Calculated properties

1. Co₄Rh [I4/m, no. 87]: SevenNet-l3i5 (machine-learned potential) ΔE_f 0.0 eV atom⁻¹